Calculated properties

orthorhombic lanthanum orthotantalate (110) (3.8 Å thick) was studied in GAM, where its ionization energy equals 5.8 eV.
Y$_{3}$Sc$_{2}$InN$_{6}$ (100) (C2/m) (10.0 Å thick) was studied in GGA-PBEsol, where its ionization energy equals 3.2 eV.
KLiZnTe$_{2}$ (110) (C2/m) (8.3 Å thick) was studied in GGA-PBEsol, where its ionization energy equals 4.6 eV.
Within BEEF-vdW, calcium fluorotitanate (001) (Fm$\bar{3}$m) (12.3 Å thick) is found to have an ionization energy of 9.6 eV.
Within HSE12s, a V$_\text{Ga}^{0}$ center in a sheet of GaSF (supercell size: 48 atoms) (remark: doubtful) is found to have an ionization energy of 7.8 eV.
A film, in (010) orientation, of K$_{2}$NaGaAs$_{2}$ (roughly 7 angstroms thick) was studied in HISS, where its ionization energy equals 2.5 eV.
The (010) surface of Pb4SnSe4Te (Cm) (8.7 Å film) was studied in HSE, where its ionization energy equals 4.8 eV.
Within GGA-PBEsol, a free-standing 2D crystal of Sb$_{3}$AsS$_{6}$ (remark: doubtful) is found to have an ionization energy of 5.4 eV.
monoclinic europous iodide (010) (8.1 Å thick) was studied in HSE, where its ionization energy equals 4.7 eV.
Within HSE12, the (010) surface of SrYAuSe3 (P21/m) (10.2 Å film) is found to have an ionization energy of 6.0 eV.
The (110) surface of Cs2ThH2S4 (P-1) (13.1 Å film) was studied in optPBE-vdW, where its ionization energy equals 4.9 eV.
Within r2SCAN+rVV10, CoVO$_{4}$ (100) (C2/m) (5.5 Å thick) is found to have an ionization energy of 7.7 eV.
Within SCAN+rVV10, a free-standing 2D crystal of Hf$_{4}$S$_{5}$SeTe$_{2}$ (Pm) (2-layer slab) (remark: doubtful) is found to have an ionization energy of 5.1 eV.
Al$_{4}$PAsSb$_{2}$ (010) (Cm) (6.2 Å thick) was studied in r²SCAN, where its ionization energy equals 5.4 eV.
A free-standing 2D crystal of Co$_{2}$TeO$_{3}$Cl$_{2}$ (P2$_{1}$/m) (1-layer) was studied in rVV10, where its ionization energy equals 6.4 eV.
Cd$_{2}$SSe (110) (I$\bar{4}$2d) (6.3 Å thick) was studied in r²SCAN, where its ionization energy equals 6.0 eV.